Calculated properties

* NbS in P-6m2: DFT-r2SCAN bulk modulus 189 GPa
* La2O6U in Fddd, ion: O, by: vacancy, directions: 3: a search for hops corrected in HSE06 (with a learned potential, which alone relaxed some or all structures) (remark: here with no correction for the supercell's size) HSE06 migration energy for three-dimensional vacancy-mediated O diffusion 0.17 eV
* Hf2N4ScSr in R-3m: DFT-r2SCAN bulk modulus 201 GPa
* Be2LaPt3 in Cmmm: DFT-r2SCAN formation energy per atom -0.9 eV per atom
* BaGaO6PbTa in F-43m, (211) surface: DFT-r2SCAN γ_surf 1.1 J m⁻²
* As4LuNi3Rh3 in P-6m2, H in an interstitial position: DFT-r2SCAN Eb of one added H atom -0.92 eV, volume occupied by a single inserted H atom 5.0 Å^3, difference in total cell magnetic moment (with minus without one interstitial H atom) 0.00 μ_B
* As3LiO8 in C2/m: r2SCAN+rVV10 volume 9 Å^3/atom
* CaCu2S4Si in I-42m, (001) surface: DFT-r2SCAN γ_surf 0.3 J m⁻²
* CaInN in P6_3mc: DFT-r2SCAN total magnetic moment per atom 0.0 μ_B/atom
* La3CmW6O24 in P1: DFT-HSE06 calculated energy gap 5.2 eV
* Ca2CoMnO10Si2 in P-1: DFT-HSE06 calculated smallest direct band-gap energy Eg,dir 2.16 eV, theoretical density 3.93 g cm⁻³, E_hull (compound itself excluded from the hull) 91 meV atom⁻¹
* Cs3Mo5RuSb3Se3 in Amm2: r2SCAN+rVV10 formation energy per atom -0.5 eV per atom